First-principles data

Fe3Pd (space group Pm-3n), (100) surface
functional: RPBE
DFT (RPBE) adsorption energy for H*: -0.41 eV
DFT (RPBE) adsorption energy for N*: -0.58 eV
hydrogen adsorption energy minus nitrogen adsorption energy calculated with the RPBE functional: 0.17 eV

Hf2NSn MAX phase, (0001) surface plane, slab: large
functional: RPBE
DFT (RPBE) adsorption energy for H*: -1.15 eV

HfZrOsAu2 (space group I4mm), (110) surface
functional: RPBE
DFT (RPBE) adsorption energy for H*: -0.71 eV

Ru2Si2Zr (space group I4/mmm, No. 139), (0 0 1) surface plane
functional: RPBE
DFT (RPBE) adsorption energy for H*: -0.16 eV

In4Ni3 (space group C2/m, No. 12), (4 0 -1) surface plane, slab: large
functional: RPBE
DFT (RPBE) adsorption energy for H*: 0.03 eV

Mg2N2Sr (space group P-3m1, No. 164), (0001) surface plane
functional: RPBE
DFT (RPBE) adsorption energy for H*: -0.07 eV

Ni3InN (space group Pm-3m), (100) surface
functional: RPBE
DFT (RPBE) adsorption energy for H*: -0.15 eV

spinel NiRh2S4, (1 0 0) surface plane
functional: RPBE
DFT (RPBE) adsorption energy for H*: -0.16 eV
CO adsorption energy (RPBE): -1.08 eV
RPBE adsorption energy of H relative to that of CO: 0.92 eV

Mo2NbO6 (space group P4_2/mnm, No. 136), (1 1 0) surface plane
functional: RPBE
DFT (RPBE) adsorption energy for H*: -0.55 eV

B4C4Nb5Ta2 (space group Immm, No. 71), (0 0 1) surface plane
functional: RPBE
DFT (RPBE) adsorption energy for H*: 0.34 eV

Al20Ga3Nb5Sc2 (space group Amm2, No. 38), (0 0 1) surface plane
functional: RPBE
DFT (RPBE) adsorption energy for H*: -0.21 eV
DFT (RPBE) adsorption energy for N*: -0.96 eV
hydrogen adsorption energy minus nitrogen adsorption energy calculated with the RPBE functional: 0.75 eV

BaO5Sr2Ti (space group P4/ncc, No. 130), (1 0 0) surface plane
functional: RPBE
remark: relaxed again to a volume 9% larger than its try's
DFT (RPBE) adsorption energy for H*: -0.39 eV

Ni5Sn (space group C2/m, No. 12), (1 1 -2) surface plane
functional: RPBE
DFT (RPBE) adsorption energy for H*: -0.59 eV

marcasite-type P2Ru, (1 0 1) surface plane
functional: RPBE
DFT (RPBE) adsorption energy for H*: -0.46 eV

C6TaZr5 (space group C2/m, No. 12), slab: large
functional: RPBE
DFT (RPBE) adsorption energy for H*: -0.25 eV

LiRh2Si2 (space group P4/mbm, No. 127), (2 1 1) surface plane, slab: large
functional: RPBE
DFT (RPBE) adsorption energy for H*: -0.23 eV
DFT (RPBE) adsorption energy for S*: -1.43 eV
hydrogen adsorption energy minus sulfur adsorption energy calculated with the RPBE functional: 1.21 eV

FeNi6Al (space group P4/mmm), (112) surface
functional: RPBE
DFT (RPBE) adsorption energy for H*: -0.64 eV
OH adsorption energy (RPBE): -0.25 eV
RPBE adsorption energy of H relative to that of OH: -0.38 eV

CsPt2Zn3 (space group Cmcm, No. 63), (1 0 0) surface plane
functional: RPBE
DFT (RPBE) adsorption energy for H*: -0.12 eV

C40 HfSn2, (11-21) surface plane
functional: RPBE
DFT (RPBE) adsorption energy for H*: -0.40 eV

LiMgN (space group F-43m, No. 216), (1 1 0) surface plane
functional: RPBE
DFT (RPBE) adsorption energy for H*: -0.91 eV

Ni2SnSb (space group P-6m2), (11-22) surface
functional: RPBE
DFT (RPBE) adsorption energy for H*: 0.03 eV

MoAs (space group P-6m2), (10-11) surface, slab: large
functional: RPBE
DFT (RPBE) adsorption energy for H*: -0.36 eV
DFT (RPBE) adsorption energy for N*: -0.17 eV
hydrogen adsorption energy minus nitrogen adsorption energy calculated with the RPBE functional: -0.19 eV

Ir5Pt6Cu4 (space group P3m1), (0001) surface
functional: RPBE
DFT (RPBE) adsorption energy for H*: -0.22 eV
OOH adsorption energy (RPBE): 4.16 eV
RPBE adsorption energy of H relative to that of OOH: -4.38 eV

Ti3Pt7Cu4 (space group Cmmm), (010) surface, slab: large
functional: RPBE
DFT (RPBE) adsorption energy for H*: -0.61 eV
CO adsorption energy (RPBE): -1.08 eV
RPBE adsorption energy of H relative to that of CO: 0.47 eV

CoCuGa2Ge (space group P3m1, No. 156), slab: large
functional: RPBE
DFT (RPBE) adsorption energy for H*: 0.08 eV
DFT (RPBE) adsorption energy for S*: -0.77 eV
hydrogen adsorption energy minus sulfur adsorption energy calculated with the RPBE functional: 0.86 eV

Cu2Ni3Sc (space group R3m, No. 160), slab: large
functional: RPBE
DFT (RPBE) adsorption energy for H*: -0.61 eV

CoPt2 (space group I4/mmm), (103) surface, slab: large
functional: RPBE
DFT (RPBE) adsorption energy for H*: -0.37 eV
CO adsorption energy (RPBE): -1.45 eV
RPBE adsorption energy of H relative to that of CO: 1.08 eV

Si16Ta7W (space group P222, No. 16), (3 1 1) surface plane
functional: RPBE
DFT (RPBE) adsorption energy for H*: -0.28 eV
DFT (RPBE) adsorption energy for N*: -0.68 eV
hydrogen adsorption energy minus nitrogen adsorption energy calculated with the RPBE functional: 0.40 eV

Cu2Ga6Ti3Zn (space group Cmmm, No. 65)
functional: RPBE
DFT (RPBE) adsorption energy for H*: -0.31 eV

Ag6As7Ni16 (space group Fm-3m, No. 225), (1 1 1) surface plane, slab: large
functional: RPBE
DFT (RPBE) adsorption energy for H*: -0.44 eV
DFT (RPBE) adsorption energy for Cl*: -1.04 eV
hydrogen adsorption energy minus chlorine adsorption energy calculated with the RPBE functional: 0.60 eV

AsMo4Se23Ta8 (space group Cm, No. 8), (0 0 1) surface plane, slab: large
functional: RPBE
DFT (RPBE) adsorption energy for H*: -0.42 eV

AsIrPd2Te2 (space group Pnma, No. 62), (0 0 1) surface plane, slab: large
functional: RPBE
DFT (RPBE) adsorption energy for H*: -0.13 eV
DFT (RPBE) adsorption energy for S*: 0.08 eV
hydrogen adsorption energy minus sulfur adsorption energy calculated with the RPBE functional: -0.21 eV